An O atom (bonded to 1 In, 1 Ga and 1 Zn; 3.05 Å from the defect) at an O vacancy (charge 0; the missing O was bonded to 2 In and 1 Ga; nearest metals In at 1.6 Å, Ga at 1.7 Å, In at 2.4 Å, Zn at 3.3 Å and In at 3.6 Å) in a-InGaZnO (In:Ga:Zn = 5:1:6) was studied in DFT-r2SCAN (remark: such values missed their lab check; a learned potential made the glass; it may ionize in a larger cell), where its ¹⁷O quadrupolar coupling constant C_Q equals 4.31 MHz and its asymmetry η_Q of the quadrupole coupling tensor equals 0.65.

Within DFT-r2SCAN, an O atom (neighbours Ga at 1.85 Å (which has 4 O), Ga at 1.87 Å (3 O), Zn at 1.93 Å (4 O); 2.94 Å from the defect) at an O vacancy holding one H (charge -1; as H on metal; the missing O was bonded to 3 Ga; nearest metals Ga at 1.7 Å, Ga at 1.8 Å, Ga at 2.2 Å, Zn at 2.9 Å and Ga at 3.1 Å) in amorphous GaZnO_x (Ga/Zn = 2/1) (remark: such values missed their lab check; a learned potential made the glass; metals trap two of the electrons) is found to have a ¹⁷O quadrupolar coupling constant C_Q of 4.85 MHz and an asymmetry η_Q of the quadrupole coupling tensor of 0.46.

An O atom (bonded to 4 Ga; 2.71 Å from the defect) at an O vacancy (charge 0; the missing O was bonded to 1 In and 2 Ga; nearest metals Ga at 1.6 Å, In at 1.7 Å, Ga at 1.9 Å, Ga at 3.0 Å and Ga at 3.4 Å) in amorphous InGaO_x (In/Ga = 1/2) was studied in HSE06 on r²SCAN geometries (remark: such values missed their lab check; a learned potential made the glass; the sign means little, as η is near 1), where its ¹⁷O quadrupolar coupling constant C_Q equals -2.59 MHz.

Within HSE06 on r²SCAN geometries, an O atom (bonded to 2 Ga; to 3 Ga without the defect; 2.95 Å from the defect) at an O vacancy (charge 0; the missing O was bonded to 1 In and 2 Ga; nearest metals Ga at 1.4 Å, In at 1.7 Å, Ga at 2.6 Å, Ga at 3.5 Å and Ga at 3.5 Å) in amorphous InGaO_x (In/Ga = 1/5) (remark: such values missed their lab check; a learned potential made the glass; includes a lasting rearrangement of the glass) is found to have a ¹⁷O quadrupolar coupling constant C_Q of -6.45 MHz.

An O atom (bonded to 3 In and 1 Ga at 2.10 to 2.21 Å) (the higher in coupling of 2 such) in amorphous In-Ga oxide (In:Ga = 3:1) (defect-free, quenched sample 8) was studied in DFT-r2SCAN (remark: such values missed their lab check; a learned potential made the glass), where its ¹⁷O quadrupolar coupling constant C_Q equals 1.94 MHz and its asymmetry η_Q of the quadrupole coupling tensor equals 0.29.

An O atom (bonded to 4 In; 3.42 Å from the defect) at an O vacancy with one H 3.5 Å away (charge -1; as H on metal; the missing O was bonded to 2 In and 1 Ga; the metals nearest to the vacant site are In at 1.7 Å, In at 1.8 Å, In at 2.1 Å, In at 3.0 Å and In at 3.6 Å) in amorphous In-Ga-Zn oxide (In:Ga:Zn = 4:1:1) was studied in HSE06 on r²SCAN geometries (remark: such values missed their lab check; a learned potential made the glass; it may ionize in a larger cell; metals trap two of the electrons, and in HSE06 such forms are almost never as stable as charge +1; the sign means little, as η is near 1), where its ¹⁷O quadrupolar coupling constant C_Q equals 3.11 MHz.

Within DFT-r2SCAN, an O atom (bonded to 1 In and 2 Zn at 1.93 to 2.02 Å) in amorphous InZnO_x (In/Zn = 1/3) (defect-free, quenched sample 6) (remark: such values missed their lab check; a learned potential made the glass) is found to have a ¹⁷O quadrupolar coupling constant C_Q of 2.31 MHz and an asymmetry η_Q of the quadrupole coupling tensor of 0.86.

Within DFT-r2SCAN, an O atom (bonded to 4 In at 2.12 to 2.25 Å) in In2O3 in the amorphous state (defect-free, quenched sample 7) (remark: such values missed their lab check; a learned potential made the glass) is found to have a ¹⁷O quadrupolar coupling constant C_Q of 1.36 MHz and an asymmetry η_Q of the quadrupole coupling tensor of 0.74.

Within HSE06 on r²SCAN geometries, an O atom (bonded to 2 In and 2 Zn at 2.05 to 2.19 Å) in amorphous InZnO_x (In/Zn = 1/1) (defect-free, quenched sample 7) (remark: such values missed their lab check; a learned potential made the glass) is found to have a ¹⁷O quadrupolar coupling constant C_Q of -1.20 MHz.

Within DFT-r2SCAN, an O atom (bonded to 2 In and 1 Ga; 2.43 Å from the defect) at interstitial H (charge -1; as H on metal; nearest metals In at 1.8 Å, Ga at 1.9 Å, In at 2.5 Å, Zn at 2.6 Å and In at 3.2 Å) in amorphous In-Ga-Zn oxide (In:Ga:Zn = 2:3:1) (remark: such values missed their lab check; a learned potential made the glass; usually not the lowest form at this charge) is found to have a ¹⁷O quadrupolar coupling constant C_Q of 4.87 MHz and an asymmetry η_Q of the quadrupole coupling tensor of 0.11.

An O atom (bonded to 4 Zn; 3.68 Å from the defect) at interstitial H (charge +1; as a hydroxyl; nearest metals In at 2.5 Å, Zn at 2.5 Å, Zn at 2.6 Å, Zn at 2.8 Å and Zn at 2.8 Å) in amorphous InZnO_x (In/Zn = 1/5) was studied in DFT-r2SCAN (remark: such values missed their lab check; a learned potential made the glass; includes a lasting rearrangement of the glass), where its ¹⁷O quadrupolar coupling constant C_Q equals 3.37 MHz and its asymmetry η_Q of the quadrupole coupling tensor equals 0.54.

An O atom (bonded to 3 Ga; 3.50 Å from the defect) at interstitial H (charge +1; as a hydroxyl; nearest metals Zn at 2.5 Å, Ga at 2.5 Å, Ga at 2.6 Å, Zn at 2.6 Å and Ga at 2.7 Å) in a-InGaZnO (In:Ga:Zn = 1:4:1) was studied in LAK on r²SCAN geometries (remark: such values missed their lab check; a learned potential made the glass; the sign means little, as η is near 1), where its ¹⁷O quadrupolar coupling constant C_Q equals 5.26 MHz.

An O atom (bonded to 2 In, 1 Ga and 1 Zn; 3.88 Å from the defect) at an O vacancy holding two H (charge +2; as one H on metal and a hydroxyl; the missing O was bonded to 2 In, 1 Ga and 1 Zn; nearest metals Zn at 1.8 Å, Ga at 1.9 Å, In at 2.8 Å, In at 2.8 Å and In at 3.2 Å) in amorphous In-Ga-Zn oxide (In:Ga:Zn = 3:2:1) was studied in HSE06 on r²SCAN geometries (remark: such values missed their lab check; a learned potential made the glass), where its ¹⁷O quadrupolar coupling constant C_Q equals 2.71 MHz.

An O atom (bonded to 3 In and 1 Zn; 3.79 Å from the defect) at an O vacancy holding one H (charge +1; as H on metal; the missing O was bonded to 1 In and 3 Zn; nearest metals Zn at 1.9 Å, Zn at 2.3 Å, Zn at 2.5 Å, In at 2.8 Å and Zn at 3.8 Å) in amorphous In-Ga-Zn oxide (In:Ga:Zn = 2:1:2) was studied in DFT-r2SCAN (remark: such values missed their lab check; a learned potential made the glass), where its ¹⁷O quadrupolar coupling constant C_Q equals -2.41 MHz and its asymmetry η_Q of the quadrupole coupling tensor equals 0.40.

Within HSE06 on r²SCAN geometries, an O atom (bonded to 3 In and 1 Zn; 2.38 Å from the defect) at an O vacancy (charge 0; the missing O was bonded to 2 In, 1 Ga and 1 Zn; nearest metals In at 1.7 Å, Ga at 1.8 Å, In at 2.7 Å, Zn at 2.7 Å and Ga at 3.6 Å) in a-InGaZnO (In:Ga:Zn = 3:1:2) (remark: such values missed their lab check; a learned potential made the glass; the sign means little, as η is near 1) is found to have a ¹⁷O quadrupolar coupling constant C_Q of -1.35 MHz.

Within HSE06 on r²SCAN geometries, an O atom (bonded to 2 Ga and 2 Zn at 1.83 to 2.36 Å) in a-InGaZnO (In:Ga:Zn = 1:2:1) (defect-free, quenched sample 7) (remark: such values missed their lab check; a learned potential made the glass; the sign means little, as η is near 1) is found to have a ¹⁷O quadrupolar coupling constant C_Q of 3.77 MHz.

An O atom (bonded to 1 In and 2 Ga; to 3 Ga without the defect; 1.51 Å from the defect) at an O vacancy (charge +2; the missing O was bonded to 1 In and 2 Ga; nearest metals Ga at 1.8 Å, In at 1.9 Å, Ga at 2.9 Å, Ga at 3.2 Å and In at 3.7 Å) in amorphous InGaO_x (In/Ga = 1/1) was studied in LAK on r²SCAN geometries (remark: such values missed their lab check; a learned potential made the glass), where its ¹⁷O quadrupolar coupling constant C_Q equals 4.90 MHz.

Within HSE06 on r²SCAN geometries, an O atom (neighbours Ga at 1.86 Å (which has 4 O), Zn at 2.00 Å (4 O), In at 2.17 Å (6 O), In at 2.57 Å (4 O); 3.58 Å from the defect) at an O vacancy holding one H (charge -1; as H on metal; the missing O was bonded to 1 In and 2 Zn; nearest metals Zn at 1.2 Å, In at 1.8 Å, Zn at 2.0 Å, Zn at 3.2 Å and Zn at 3.3 Å) in amorphous In-Ga-Zn oxide (In:Ga:Zn = 2:1:3) (remark: such values missed their lab check; a learned potential made the glass; it may ionize in a larger cell; metals trap two of the electrons, and in HSE06 such forms are almost never as stable as charge +1) is found to have a ¹⁷O quadrupolar coupling constant C_Q of 2.32 MHz and an asymmetry η_Q of the quadrupole coupling tensor of 0.35.

An O atom (bonded to 3 In and 1 Zn; to 2 In and 2 Zn without the defect; 2.19 Å from the defect) at an O vacancy (charge +2; the missing O was bonded to 2 In and 2 Zn; nearest metals In at 2.1 Å, Zn at 2.2 Å, In at 2.6 Å, Zn at 2.8 Å and In at 3.4 Å) in a-InGaZnO (In:Ga:Zn = 5:1:3) was studied in HSE06 on r²SCAN geometries (remark: such values missed their lab check; a learned potential made the glass), where its ¹⁷O quadrupolar coupling constant C_Q equals 2.22 MHz.

Within LAK on r²SCAN geometries, an O atom (bonded to 3 Zn; 3.28 Å from the defect) at interstitial H (charge +1; as a hydroxyl; nearest metals Ga at 2.4 Å, Zn at 2.4 Å, Zn at 2.5 Å, Ga at 2.6 Å and Zn at 2.7 Å) in amorphous GaZnO_x (Ga/Zn = 1/5) (remark: such values missed their lab check; a learned potential made the glass) is found to have a ¹⁷O quadrupolar coupling constant C_Q of 3.10 MHz.

An O atom (bonded to 3 In and 1 Ga; 2.38 Å from the defect) at interstitial H (charge -1; as a hydroxyl; nearest metals In at 2.5 Å, In at 2.6 Å, In at 2.7 Å, In at 2.7 Å and In at 3.0 Å) in a-InGaZnO (In:Ga:Zn = 10:1:1) was studied in LAK on r²SCAN geometries (remark: such values missed their lab check; a learned potential made the glass; it may ionize in a larger cell; metals trap two of the electrons, and in HSE06 such forms are almost never as stable as charge +1; includes a lasting rearrangement of the glass), where its ¹⁷O quadrupolar coupling constant C_Q equals -2.45 MHz.

An O atom (bonded to 1 In and 2 Ga; 3.12 Å from the defect) at an O vacancy (charge 0; the missing O was bonded to 4 In; nearest metals In at 1.8 Å, In at 2.1 Å, In at 2.3 Å, In at 2.7 Å and Ga at 3.7 Å) in amorphous InGaO_x (In/Ga = 2/1) was studied in LAK on r²SCAN geometries (remark: such values missed their lab check; a learned potential made the glass), where its ¹⁷O quadrupolar coupling constant C_Q equals 5.37 MHz.

An O atom (bonded to 3 Ga; 2.71 Å from the defect) at an O vacancy with one H 3.0 Å away (charge -1; as H on metal; the missing O was bonded to 3 Ga; the metals nearest to the vacant site are Ga at 1.0 Å, Ga at 1.8 Å, Ga at 2.5 Å, Ga at 3.0 Å and Ga at 3.2 Å) in Ga2O3 in the amorphous state was studied in DFT-r2SCAN (remark: such values missed their lab check; a learned potential made the glass; metals trap two of the electrons; includes a lasting rearrangement of the glass), where its ¹⁷O quadrupolar coupling constant C_Q equals 5.85 MHz and its asymmetry η_Q of the quadrupole coupling tensor equals 0.39.

Within HSE06 on r²SCAN geometries, an O atom (bonded to 2 In and 2 Zn; 3.58 Å from the defect) at interstitial H (charge -1; as a hydroxyl; nearest metals Zn at 2.7 Å, In at 2.7 Å, Zn at 2.8 Å, Zn at 3.1 Å and Zn at 3.1 Å) in amorphous In-Zn oxide (In:Zn = 1:2) (remark: such values missed their lab check; a learned potential made the glass; it may ionize in a larger cell; metals trap two of the electrons, and in HSE06 such forms are almost never as stable as charge +1; includes a lasting rearrangement of the glass) is found to have a ¹⁷O quadrupolar coupling constant C_Q of 3.50 MHz.

An O atom (bonded to 2 In and 1 Zn at 1.92 to 2.06 Å) in amorphous InZnO_x (In/Zn = 2/1) (defect-free, quenched sample 4) was studied in DFT-r2SCAN (remark: such values missed their lab check; a learned potential made the glass), where its ¹⁷O quadrupolar coupling constant C_Q equals 4.60 MHz and its asymmetry η_Q of the quadrupole coupling tensor equals 0.20.

Within DFT-r2SCAN, an O atom (bonded to 4 Zn; 2.53 Å from the defect) at an O vacancy with one H 4.2 Å away (charge -1; as H on metal; the missing O was bonded to 4 Zn; the metals nearest to the vacant site are Zn at 1.5 Å, Zn at 1.7 Å, In at 2.1 Å, Zn at 2.7 Å and Zn at 3.3 Å) in amorphous In-Ga-Zn oxide (In:Ga:Zn = 1:1:4) (remark: such values missed their lab check; a learned potential made the glass; it may ionize in a larger cell; metals trap two of the electrons, and in HSE06 such forms are almost never as stable as charge +1) is found to have a ¹⁷O quadrupolar coupling constant C_Q of -1.24 MHz and an asymmetry η_Q of the quadrupole coupling tensor of 0.54.

An O atom (bonded to 3 Ga; 3.70 Å from the defect) at an O vacancy with one H 3.9 Å away (charge +1; as H on metal; the missing O was bonded to 3 Ga; the metals nearest to the vacant site are Ga at 1.8 Å, Ga at 2.1 Å, Ga at 2.4 Å, Ga at 2.9 Å and Ga at 3.2 Å) in amorphous GaZnO_x (Ga/Zn = 5/1) was studied in LAK on r²SCAN geometries (remark: such values missed their lab check; a learned potential made the glass), where its ¹⁷O quadrupolar coupling constant C_Q equals 5.89 MHz.

An O atom (bonded to 4 In at 2.18 to 2.30 Å) in amorphous InZnO_x (In/Zn = 5/1) (defect-free, quenched sample 6) was studied in HSE06 on r²SCAN geometries (remark: such values missed their lab check; a learned potential made the glass), where its ¹⁷O quadrupolar coupling constant C_Q equals 1.87 MHz.

An O atom (bonded to 1 In and 2 Zn; 2.53 Å from the defect) at an O vacancy (charge +2; the missing O was bonded to 2 In and 2 Zn; nearest metals Zn at 2.3 Å, In at 2.3 Å, In at 2.3 Å, Zn at 2.8 Å and Zn at 3.2 Å) in a-InGaZnO (In:Ga:Zn = 1:1:2) was studied in LAK on r²SCAN geometries (remark: such values missed their lab check; a learned potential made the glass), where its ¹⁷O quadrupolar coupling constant C_Q equals -3.70 MHz.

Within LAK on r²SCAN geometries, an O atom (bonded to 2 Ga and 1 Zn; 2.78 Å from the defect) at interstitial H (charge +1; as a hydroxyl; nearest metals Zn at 2.2 Å, Zn at 2.5 Å, Ga at 2.7 Å, Zn at 2.7 Å and Ga at 2.8 Å) in amorphous Ga-Zn oxide (Ga:Zn = 1:1) (remark: such values missed their lab check; a learned potential made the glass; includes a lasting rearrangement of the glass) is found to have a ¹⁷O quadrupolar coupling constant C_Q of 5.95 MHz.

An O atom (bonded to 3 In and 1 Ga; 2.63 Å from the defect) at an O vacancy (charge +2; the missing O was bonded to 3 In and 1 Ga; nearest metals In at 2.2 Å, In at 2.3 Å, Ga at 2.4 Å, In at 2.5 Å and In at 3.3 Å) in a-InGaZnO (In:Ga:Zn = 2:1:1) was studied in HSE06 on r²SCAN geometries (remark: such values missed their lab check; a learned potential made the glass), where its ¹⁷O quadrupolar coupling constant C_Q equals -2.90 MHz.

Within DFT-r2SCAN, an O atom (bonded to 1 Ga and 2 Zn; 2.82 Å from the defect) at interstitial H (charge +1; as a hydroxyl; nearest metals Zn at 2.3 Å, Zn at 2.5 Å, Ga at 2.6 Å, Zn at 2.8 Å and Zn at 2.9 Å) in amorphous GaZnO_x (Ga/Zn = 1/2) (remark: such values missed their lab check; a learned potential made the glass; the sign means little, as η is near 1) is found to have a ¹⁷O quadrupolar coupling constant C_Q of -3.08 MHz and an asymmetry η_Q of the quadrupole coupling tensor of 0.97.